{"compound": "Cu9NiPt2", "space_group": "P4/mmm, No. 123", "method": "DFT (PBEsol)", "remark": "doubtful", "density of states within about 0.4 eV of the Fermi level [states/eV per atom]": 0.471}
{"compound": "MoS4W", "space_group": "Pmma, No. 51", "system": "sheet, 3L", "method": "PET-MAD-S 1.6+D3(BJ) (machine-learned potential)", "cleavage energy [J/m2]": 0.51}
{"compound": "vanadium(IV) oxide(R)", "system": "(001) facet, 7.0-Å-thick slab", "method": "revPBE", "density of states within about 0.2 eV of the Fermi level [states/eV per atom]": 0.436, "spin polarisation near the Fermi level [%]": 94.59, "largest spin moment on one atom [μB]": 0.928}
{"compound": "γ-TiAl", "space_group": "P4/mmm", "system": "(110) surface, 10.0 Å film", "measured": "bulk TiAl (phase not stated): band gap = 0 eV (metallic, no gap)", "method": "DFT (r2SCAN)", "calculated band gap [eV]": 0.00}
{"compound": "lonsdaleite (carbon)", "space_group": "P63/mmc, No. 194", "measured": "C (diamond): band gap = 5.47 eV (near room temperature)", "method": "r2SCAN+D4", "calculated band gap [eV]": 3.52}
{"compound": "Ge3IrLa", "space_group": "I4mm, No. 107", "system": "neutral Ir-on-Ge antisite defect (4-fold site), 25-atom simulation cell", "method": "RPBE", "density of states within about 0.4 eV of the Fermi level [states/eV per atom]": 0.354}
{"compound": "NaTl-type LiZn", "space_group": "Fd-3m, No. 227", "system": "(111) facet, 7.1-Å-thick slab", "method": "DFT (r2SCAN)", "remark": "doubtful", "density of states within about 0.2 eV of the Fermi level [states/eV per atom]": 0.297}
{"compound": "L12 FeNi3", "system": "(111) facet, 4.0-Å-thick slab", "method": "vdW-DF-C09", "work function [eV]": 5.05}